DFT results

Q: What does r2SCAN give for RhCo5Ti6 in Immm?
A: The nearest neighbours (Ti–Co) is 2.57 Å and the nearest neighbours (Ti–Rh) is 2.63 Å.

Q: What does r²SCAN+rVV10 give for SrCaNi in P21/m?
A: The nearest neighbours (Ni–Ni) is 2.28 Å, the nearest neighbours (Ca–Ni) is 2.80 Å and the nearest neighbours (Sr–Ni) is 3.05 Å.

Task: estimate the r2SCAN result for Mn6CrV5 in Immm.
Answer: nearest neighbours (V–Mn) 2.58 Å and nearest neighbours (Cr–Mn) 2.61 Å

Q: What does r2SCAN give for ZnSrOS in Cmc2_1?
A: The nearest neighbours (Zn–O) is 1.92 Å, the nearest neighbours (Sr–O) is 2.41 Å and the nearest neighbours (Zn–S) is 2.41 Å.

Q: What does r2SCAN give for CoSnSb in F-43m?
A: The nearest neighbours (Co–Sb) is 2.68 Å and the nearest neighbours (Co–Sn) is 2.68 Å.

Task: estimate the r2SCAN result for Pb2EuAtF5 in P4/nmm.
Answer: nearest neighbours (Pb–F) 2.26 Å, nearest neighbours (Eu–F) 2.66 Å and nearest neighbours (Pb–At) 3.66 Å

Q: What does r2SCAN give for InLiSbS4 in Imma?
A: The nearest neighbours (Li–S) is 2.41 Å, the nearest neighbours (In–S) is 2.61 Å and the nearest neighbours (Sb–S) is 2.63 Å.

Q: What does r2SCAN give for ScMg2Rh in I4/mmm?
A: The nearest neighbours (Sc–Rh) is 2.69 Å, the nearest neighbours (Mg–Rh) is 2.76 Å and the nearest neighbours (Mg–Mg) is 3.16 Å.

Task: estimate the r2SCAN result for K3Ca4F12 in Im-3.
Answer: nearest neighbours (Ca–F) 2.24 Å and nearest neighbours (K–F) 2.70 Å

Q: What does r2SCAN give for RuTcHf2 in Fm-3m?
A: The nearest neighbours (Hf–Ru) is 2.80 Å and the nearest neighbours (Hf–Tc) is 2.80 Å.

Task: estimate the r2SCAN result for SnPdRhLaSb in P4/nmm.
Answer: nearest neighbours (Rh–Sb) 2.55 Å, nearest neighbours (Rh–Sn) 2.64 Å, nearest neighbours (Pd–Sb) 2.70 Å and nearest neighbours (La–Sb) 3.43 Å

Q: What does r²SCAN+rVV10 give for Ca2NaRbI6 in R3?
A: The nearest neighbours (Ca–I) is 3.09 Å, the nearest neighbours (Na–I) is 3.26 Å and the nearest neighbours (Rb–I) is 3.50 Å.

Q: What does r2SCAN give for Cd2Au10Ca5 in Cmce?
A: The nearest neighbours (Au–Cd) is 2.85 Å, the nearest neighbours (Au–Au) is 2.86 Å and the nearest neighbours (Ca–Au) is 2.95 Å.

Q: What does r²SCAN+U+rVV10 give for SnMn3Cs4Br12 in Im-3m?
A: The nearest neighbours (Mn–Br) is 2.61 Å, the nearest neighbours (Sn–Br) is 2.87 Å and the nearest neighbours (Cs–Br) is 3.87 Å.

Q: What does r2SCAN give for SnRhNiMn in I-4m2?
A: The nearest neighbours (Mn–Ni) is 2.68 Å, the nearest neighbours (Mn–Rh) is 2.68 Å and the nearest neighbours (Ni–Sn) is 2.68 Å.

Q: What does r2SCAN give for In2CuRh4Sc in P4/mmm?
A: The nearest neighbours (Rh–Cu) is 2.69 Å, the nearest neighbours (Rh–In) is 2.69 Å and the nearest neighbours (Sc–Rh) is 2.75 Å.

Q: What does r2SCAN give for GaIn5Mg2 in Cmcm?
A: The nearest neighbours (In–Ga) is 2.81 Å, the nearest neighbours (Mg–Ga) is 2.85 Å and the nearest neighbours (In–In) is 3.13 Å.

Task: estimate the r²SCAN+rVV10 result for RbHg2InBr8 in P-1.
Answer: nearest neighbours (Hg–Br) 2.55 Å, nearest neighbours (In–Br) 2.61 Å and nearest neighbours (Rb–Br) 3.38 Å

Task: estimate the r2SCAN result for Zn12Au6Ni in R-3m.
Answer: nearest neighbours (Ni–Zn) 2.47 Å and nearest neighbours (Au–Zn) 2.61 Å

Task: estimate the r2SCAN result for GaIrLa in P6_3/mmc.
Answer: nearest neighbours (Ir–Ga) 2.50 Å and nearest neighbours (La–Ir) 3.24 Å

Task: estimate the r2SCAN result for Mg2SiS4 in I-42m.
Answer: nearest neighbours (Si–S) 2.13 Å and nearest neighbours (Mg–S) 2.46 Å

Task: estimate the r²SCAN+U result for URb2Cl5 in Pnma.
Answer: nearest neighbours (U–Cl) 2.80 Å and nearest neighbours (Rb–Cl) 3.28 Å

Q: What does r²SCAN+rVV10 give for Ba4PHS2 in Imma?
A: The nearest neighbours (Ba–P) is 3.13 Å, the nearest neighbours (Ba–H) is 3.14 Å and the nearest neighbours (Ba–S) is 3.16 Å.

Q: What does r2SCAN give for InHf4C2Se in P-6m2?
A: The nearest neighbours (Hf–C) is 2.29 Å, the nearest neighbours (Hf–Se) is 2.75 Å and the nearest neighbours (Hf–In) is 3.13 Å.

Q: What does r2SCAN give for Sr6In2P in P21/c?
A: The nearest neighbours (Sr–P) is 2.91 Å and the nearest neighbours (Sr–In) is 3.58 Å.

Task: estimate the r2SCAN result for GaZn2Cu in Pmmn.
Answer: nearest neighbours (Cu–Zn) 2.56 Å and nearest neighbours (Cu–Ga) 2.66 Å

Task: estimate the r2SCAN result for NiYAs in P-6m2.
Answer: nearest neighbours (Ni–As) 2.31 Å and nearest neighbours (Y–Ni) 3.04 Å

Task: estimate the r²SCAN+rVV10 result for AgCaSrSb in F-43m.
Answer: nearest neighbours (Ca–Ag) 3.33 Å, nearest neighbours (Sr–Ag) 3.33 Å and nearest neighbours (Sr–Sb) 3.33 Å

Q: What does r2SCAN give for Sc2CuAu2ZnAl2 in P-4m2?
A: The nearest neighbours (Au–Al) is 2.75 Å, the nearest neighbours (Cu–Al) is 2.75 Å, the nearest neighbours (Sc–Au) is 2.77 Å, the nearest neighbours (Sc–Cu) is 2.77 Å and the nearest neighbours (Sc–Zn) is 2.78 Å.

Task: estimate the r2SCAN result for SnCuLaCa in F-43m.
Answer: nearest neighbours (Ca–Cu) 3.27 Å, nearest neighbours (Ca–Sn) 3.27 Å and nearest neighbours (La–Cu) 3.27 Å

Q: What does r²SCAN+U+rVV10 give for CoTlNaCl4 in P2_1/m?
A: The nearest neighbours (Co–Cl) is 2.26 Å, the nearest neighbours (Na–Cl) is 2.76 Å and the nearest neighbours (Tl–Cl) is 3.06 Å.

Q: What does r2SCAN give for Cd2BiNaF8 in I4/mmm?
A: The nearest neighbours (Cd–F) is 2.35 Å, the nearest neighbours (Bi–F) is 2.36 Å and the nearest neighbours (Na–F) is 2.40 Å.